Simulation summary

indium zinc oxide (amorphous, 1 In per 1 Zn), O atom (neighbours Zn at 2.06 Å (which has 4 O), Zn at 2.07 Å (5 O), In at 2.07 Å (5 O), In at 2.19 Å (5 O); 2.52 Å from the defect) at an O vacancy (charge +2; the missing O was bonded to 3 In and 1 Zn; nearest metals Zn at 2.1 Å, In at 2.4 Å, In at 2.6 Å, In at 2.7 Å and Zn at 2.8 Å), broadened by 1 eV, energy scale aligned to the experimental peak of ZnO | r2SCAN with a full core hole (remark: not checked against measurements; a learned potential made the glass) | absolute height of the 1st of 4 peaks in the oxygen K-edge absorption spectrum 1.06 Mb | oxygen K-edge photoabsorption cross section at peak 2 of 4 0.72 Mb | σ_peak (O K-edge XAS, peak 3 of 4) 0.43 Mb | photoabsorption cross-section σ at O K-edge peak 4 of 4 0.43 Mb
the gas-phase ligand exchange TiI4 + SiH3N(CH3)2 → Ti(N(CH3)2)I3 + SiH3I | transition-state theory with Eckart tunneling on r2SCAN-D4//ωB97X-D3(BJ) (remark: not checked against measurements) | log₁₀ of the rate coefficient in cm³ molecule⁻¹ s⁻¹ at 100 °C in the high-pressure limit -25.5 | log₁₀ of the rate coefficient in cm³ molecule⁻¹ s⁻¹ at 200 °C in the high-pressure limit -23.4 | log₁₀ of the rate coefficient in cm³ molecule⁻¹ s⁻¹ at 300 °C in the high-pressure limit -22.0 | log₁₀ of the rate coefficient in cm³ molecule⁻¹ s⁻¹ at 400 °C in the high-pressure limit -20.9
gaseous SiF3(NEt2)⁻, doublet, anion of: (diethylamino)trifluorosilane | ωB97X-D3(BJ) (remark: the ion is at best metastable) | Hirshfeld charge of the silicon atom 0.20 e | lowest Hirshfeld partial charge on any F atom -0.29 e | max. Hirshfeld charge on one F atom -0.28 e | Hirshfeld partial charge on the diethylamino group -0.34 e | Hirshfeld ρ_s(Si) 0.70 | minimum Hirshfeld atomic spin population ρ_s(F) 0.03
Al₇BN₈ (Cm, No. 8), magnesium replacing aluminum (Mg_Al), alloy with ordered site occupancy, 4b crystallographic site with 4 adjacent nitrogen atoms, 1.90 Å away on average | DD-RSH-CAM (remark: this method missed its lab check) | most positive thermodynamically stable charge state 3 e
monoclinic HfO2(010) between W(110) electrodes with 5.6 more O per nm², O atom (bonded to 3 W at 2.06 to 2.23 Å and 1 Hf at 2.06 Å; 1.2 Å outside the electrode's outer plane) in a stack | r2SCAN ΔSCF (remark: atoms' shifts narrowly missed their lab check; one small model of the interface; the shift's zero is unsure by a few tenths of an eV) | ΔBE(O 1s) vs. the mean in monoclinic HfO₂(010) at 3–5.5 Å from the metal 0.31 eV
carborundum (F4̄3m, No. 216), 1/6[112̄](111) slip, slip between the narrowly spaced planes (glide set), biaxial in-plane strain of +2% | r2SCAN meta-GGA (remark: not checked against measurements) | unstable stacking-fault energy, relaxed only along the normal 2752 mJ/m² | fractional slip displacement at the energy maximum, relaxed only along the plane normal 0.5 | ideal shear strength (atoms relaxed only normal to the slip plane) 48.11 GPa | GSFE at full slip (normal relaxation only) 39.6 mJ/m²
alpha-aluminium oxide, beryllium replacing aluminum (Be_Al), 1E20 defects/cm3 of charge -1, Be relaxes away from the ideal site, no phonon scattering by carriers, single-mode RTA, 300 K | HSE06 (partly with r2SCAN force constants) + T-matrix and Boltzmann transport (remark: the same calculation in r2SCAN missed its lab check on dopants that give free carriers; the defect's scattering is probably a little low) | phonon frequency at 50% thermal conductivity accumulation 4.4 THz | phonon mean free path at 50% cumulative thermal conductivity 54 nm
gas-phase reaction BCl2(SMe) → BCl2 + SMe | a collision-limit estimate on ωB97M(2)//PBE0-D3(BJ) (remark: not checked against measurements) | upper bound on log10(k∞/s⁻¹) at 200 °C -29.4 | upper bound on log10(k∞/s⁻¹) at 300 °C -21.0 | upper bound on log10(k∞/s⁻¹) at 400 °C -15.2
[ScCl₂(H₂O)₅]⁺(aq), pentagonal bipyramidal, S = 0 | B3LYP-D4/C-PCM with 12 explicit outer waters | d_avg(Sc–Cl) 2.588 angstrom | average scandium–water bond length 2.202 angstrom | number of hydrogen bonds donated to outer-sphere water molecules 9 | count of accepted hydrogen bonds from outer-sphere water 4
NbF5 adsorbed on bare Cu(111), coverage 1.14 per nm², intact | r2SCAN+rVV10 (remark: this method missed its lab check; counts from the monomer, though the vapour can be largely dimers) | adsorption energy E_ads (negative = exothermic) -0.57 eV
indium zinc oxide (amorphous, 1 In per 2 Zn), O atom (of a hydroxyl; neighbours Zn at 1.98 Å (which has 4 O), Zn at 2.12 Å (4 O), In at 2.57 Å (6 O); H at 0.973 Å; 0.97 Å from the defect) at interstitial H (charge -1; as a hydroxyl; nearest metals Zn at 2.5 Å, Zn at 2.5 Å, Zn at 2.7 Å, In at 2.9 Å and Zn at 3.1 Å) | LAK on r2SCAN geometries (remark: such values missed their lab check; a learned potential made the glass; it may ionize in a larger cell; metals trap two of the electrons, and in HSE06 such forms are almost never as stable as charge +1; includes a lasting rearrangement of the glass) | ¹⁷O QCC (C_Q) -6.37 MHz | η (EFG) 0.48
Si(100)-2×1 with the dangling bond of every dimer atom saturated by one F, etch step Cl2(g) → Cl (on a further Si) + Cl (on a further Si), with the surface's Si-Si parted (the first reaction of Cl2 near the Si-Si back bond of (*Si)SiF3; once the site has reacted with 2 F2), 1.18 nm² slab model | r2SCAN+rVV10 | ZPE correction to E_a (adsorbed state → TS) -0.01 eV | ΔZPE (separated reactants → TS) 0.01 eV | zero-point energy term in the adsorption energy of the pre-reaction complex 0.01 eV | zero-point energy correction to the reaction energy relative to the separated reactants 0.04 eV
monoclinic hafnium dioxide, lanthanum replacing hafnium (La_Hf), charge +2, spin 3/2, about C1 symmetry, nucleus: La with 7 O at 2.34 to 2.42 Å, part of the defect, 4.31 Å from the atom with the most spin | HSE06 hybrid DFT (remark: a lower, rearranged state exists; the isotropic part lacks core polarization) | ¹³⁹La A-tensor principal component (smallest in magnitude) 48.0 MHz | ¹³⁹La A-tensor principal component (intermediate in magnitude) 69.3 MHz | ¹³⁹La A-tensor principal component (largest in magnitude) 86.6 MHz
am-InGaZnO₄, O atom (bonded to 1 In, 1 Ga and 1 Zn; 3.18 Å from the defect) at an O vacancy (charge 0; the missing O was bonded to 3 In and 1 Zn; nearest metals In at 1.3 Å, In at 2.1 Å, Zn at 2.2 Å, In at 2.9 Å and Ga at 3.0 Å) | HSE06 on r2SCAN geometries (remark: such values missed their lab check; a learned potential made the glass) | ¹⁷O QCC (C_Q) 4.92 MHz
Co adatom on single-layer 1T-HfS₂ | rev-vdW-DF2 (remark: the same calculation in r2SCAN+rVV10 missed its lab check on metal adatoms) | adatom adsorption energy E_ads (gas-phase atom as zero, negative if bound) -3.987 eV
V_O + NH complex near the a-Al₂O₃/a-In₃GaZn₂O₈ interface, at a depth of 0.4 Å in amorphous Al₂O₃ from interface 1 | HSE06 hybrid DFT (remark: one site in one model; shallow levels aren't counted) | equilibrium charge state over the entire bandgap of amorphous In₃GaZn₂O₈ 0.00 e
amorphous silicon oxyfluoride (SiOF) whose F atomic fraction is 7% (represented by Si₃₆F₈O₆₈), reaction Si-F + HCl → Si-Cl + HF of one molecule with one Si-F bond, one bond (1.58 Å) selected as representative, nearest neighbors of the attacked Si: F 1.58 Å, O 1.60 Å, O 1.60 Å, O 1.63 Å, leaving F bonded to 1 Si | PBE0-D3(BJ) on r2SCAN+rVV10 geometries (remark: barely checked against measurements; the glass is a bond-switching model; probably about 0.2 eV too low, to judge by coupled cluster on molecules) | relative TS energy ΔE_TS (w.r.t. the gas-phase reactant and guest-free glass) 1.65 eV | ΔE‡ relative to the molecule's lowest minimum beside the bond 1.85 eV
gaseous cyclo[CH2CHCHCH2CHCHCHCH], N₂ bath gas at 100 Pa, reactant at 10 Pa | unimolecular rate theory on CCSD(T)//PBE0-D3(BJ) (remark: the same calculation in ωB97M-V missed its lab check on main-group rates; faster routes may be missing) | common logarithm of the upper bound to the total one-step unimolecular thermal decomposition rate in s⁻¹ at 100 °C -27.3 | common logarithm of the upper bound to the total one-step unimolecular thermal decomposition rate in s⁻¹ at 200 °C -18.0 | common logarithm of the upper bound to the total one-step unimolecular thermal decomposition rate in s⁻¹ at 300 °C -11.9 | common logarithm of the upper bound to the total one-step unimolecular thermal decomposition rate in s⁻¹ at 400 °C -7.6 | conservative (lower-bound) decomposition temperature, total one-step unimolecular rate of 0.01 s⁻¹ 595 °C
the reaction Ru(Me-amd)2(CO)2* + H* → Ru(Me-amd)(CO)2* + HMe-amd* on Ru(0001), HMe-amd: N,N'-dimethylacetamidine, Me-amd: N,N'-dimethylacetamidinate | harmonic transition-state theory on optB88-vdW//rev-vdW-DF2 (remark: the same calculation in rev-vdW-DF2 missed its lab check on barriers; the saddle is only one stage's, and another may be higher; DFT didn't follow the whole path) | log10 of the forward rate constant in s⁻¹ at 200 °C, per site at unit coverages 6.1 | log10 of the forward rate constant in s⁻¹ at 300 °C, per site at unit coverages 7.5 | log10 of the forward rate constant in s⁻¹ at 400 °C, per site at unit coverages 8.5 | base-10 logarithm of the per-site reverse rate constant in s⁻¹ at 300 °C and unit coverages -1.6
V_O with added S near the a-Al₂O₃/a-InGa₃Zn₂O₈ interface, at a depth of 0.3 Å in amorphous InGa₃Zn₂O₈ from interface 1 | HISS (remark: one site in one model; includes a wider rearrangement of the stack; a lower structure may be missing; not checked against measurements) | energy released on binding a free S atom, with the defect in charge state +2 both before and after 1.09 eV
A15 Zr₃Au | r2SCAN + Boltzmann transport with electron-phonon scattering (remark: this method missed its lab check on Hall coefficients for a constant mean free path) | low-field ordinary Hall constant at 295 K (positive if hole-like) -1.70 ×10⁻¹⁰ m³/C | phonon-limited Hall mobility μ_H at 295 K 3.5 cm²/(V s)
bare (0001)-oriented cobalt surface, ordered monolayer of the phosphonic acid C8H19O3P (R-PO(OH)2 → RPO3* + H2, R = octyl) | optB88-vdW on rev-vdW-DF2 geometries (remark: this kind of calculation missed its lab check) | surface coverage that minimizes the energy per molecule (out of 3.17, 3.81 and 4.76) 4.76 molecules/nm²
initially bare Al(110), after adsorbing 1.1 H per nm², reaction H(g) → H(surface), 0.90 nm² cell | r2SCAN+rVV10 (remark: this method missed its lab check) | integral reaction energy at this coverage, averaged from zero coverage -2.32 eV
Pt_2 cluster on the clean W-terminated WC(0001) surface, unreacted with the surface | RPBE (remark: the same calculation in r2SCAN+rVV10 missed its lab check) | energy of the heaped or upright form less the flat-lying form 3.37 eV